We ran PET-OMat-S (machine-learned potential) on ZrSn₂ (space group I4₁/amd) and found that its lowest zone-centre optic mode frequency (negative when imaginary) is 34.47 cm⁻¹.
When EuMg₅ (space group P6/mmm) is calculated with HSE (remark: without LO-TO splitting), the highest phonon wavenumber at q = 0 (without LO–TO splitting) is 282 cm⁻¹.
When Bi₂SbGaS₆ (space group R3m) (at 3 GPa) is calculated with HSE06+D3(BJ), the mean atomic volume is 21.3 A^3/atom.
We ran rVV10 on ZrTi4Se10 (space group P-3m1) (at 4 GPa) and found that its DOS within ~0.4 eV of E_F is 0.381 states/eV per atom.
We ran MACE-MPA-0 (machine-learned potential) on CaFeOS (space group Cmc2₁) and found that its Debye temperature from elastic constants is 332.8 K.
We ran DFT-LDA on PtSiGe (space group Imma) (remark: doubtful: it includes the strain energy of another functional's geometry) and found that its ΔE relative to the P4/nmm configuration is 16.52 meV atom⁻¹.
When InGa₅P₆ (space group Pmm2) is calculated with GGA-PBEsol (remark: without LO-TO splitting), the highest phonon wavenumber at q = 0 (without LO–TO splitting) is 379 cm⁻¹.
When MnFeAu₄Pd₃ (space group P1̄) (ordering with P1̄ symmetry, 100% of pairs unlike) is calculated with HSE, the theoretical E_g is 0.00 eV.
We ran HSE06@PBE on CdHgZn₂Te₄ (space group Cm) (biaxially strained by +0.5% in the (001) plane) and found that its theoretical E_g is 1.05 eV.
We ran HSE06+D3(BJ) on C₂H₆Hg₂O₆S₂ (space group C2/c) (at 3 GPa) and found that its theoretical E_g is 4.32 eV.
We ran r²SCAN on Pt₄PdFe₇ (space group P1̄) and found that its DOS within ~0.4 eV of E_F is 0.678 states/eV per atom, its spin polarisation of the electronic states near the Fermi level is -60.00 % and its largest atomic spin magnetic moment is 3.068 μB.
We ran r²SCAN on URuGa5 (space group P4/mmm) (remark: not the ground state; doubtful) and found that its formation energy per atom is -0.42 eV/atom.
We ran GGA-PBEsol on WTi₂IrO₈ (space group Cmm2) (at 5 GPa) and found that its DOS within ~0.4 eV of E_F is 0.192 states/eV per atom.
When PtCuGaIn (space group F4̄3m) is calculated with MACE-MPA-0 (machine-learned potential), the formation energy per atom is -0.20 eV/atom.
We ran MS-PBEl on TiMo₂Al₂ (space group P4/mbm) (remark: doubtful: it includes the strain energy of another functional's geometry) and found that its formation energy per atom is -0.22 eV/atom.
When Ti4NiCu3 (space group Pmm2) is calculated with MGGAC, the DOS within ~0.2 eV of E_F is 0.594 states/eV per atom.